Simulation summary

When the Σ59 (7-13)[11-2] symmetric tilt grain boundary in fcc Al is calculated with RPBE (remark: the same calculation in r2SCAN missed its lab check), the grain boundary energy is 0.488 J/m^2.

We ran DFT (r2SCAN) on the Σ3 (331)/(5 5 11)[1-10] asymmetric tilt grain boundary in fcc Rh (remark: this method missed its lab check) and found that its grain boundary energy is 0.674 J/m^2 and its ΔV/A is 0.16 Å.

We ran DFT (PBEsol) on the Σ13[001](320) symmetrical tilt grain boundary in FCC copper (remark: the same calculation in r2SCAN missed its lab check) and found that its grain boundary energy is 0.883 J/m^2.

We ran DFT (PBEsol) on the Σ83 (119)[1-10] symmetric tilt grain boundary in fcc Ag (remark: the same calculation in r2SCAN missed its lab check; a lower structure may exist; may depend on the cell's size) and found that its grain boundary energy is 0.509 J/m^2.

We ran RPBE on the Σ13 (320)[001] symmetric tilt grain boundary in fluorite NiSi2 (remark: not checked against measurements) and found that its grain boundary energy is 0.788 J/m^2.

We ran RPBE on the Σ35 (513)[11-2] symmetric tilt grain boundary in bcc W (remark: the same calculation in r2SCAN missed its lab check) and found that its grain boundary energy is 2.608 J/m^2.

When the (212) twin boundary in β-tin is calculated with DFT (r2SCAN) (remark: this method missed its lab check; r2SCAN puts another bulk phase lower; may depend on the cell's size; the boundary is a wide layer), the grain boundary energy is 0.267 J/m^2 and the ΔV/A is 0.24 Å.

When the Σ29 (520)[001] symmetric tilt grain boundary in fcc Ir is calculated with RPBE (remark: the same calculation in r2SCAN missed its lab check), the grain boundary energy is 1.744 J/m^2.

We ran RPBE on the (10-12) TB in WC (WC type) (remark: not checked against measurements) and found that its grain boundary energy is 2.193 J/m^2.

When the Σ35 (513)[11-2] symmetric tilt grain boundary in diamond-cubic Si is calculated with DFT (r2SCAN) (remark: not checked against measurements), the grain boundary energy is 0.454 J/m^2 and the ΔV/A is 0.10 Å.

When the (21-34) twin boundary in hcp Os is calculated with RPBE (remark: the same calculation in r2SCAN missed its lab check), the grain boundary energy is 2.351 J/m^2.

We ran RPBE on the asymmetric 52.2° grain boundary (3 -4 0)/(2 -11 10) (Σ75) in CsCl-type IrAl (remark: not checked against measurements) and found that its grain boundary energy is 1.34 J/m^2.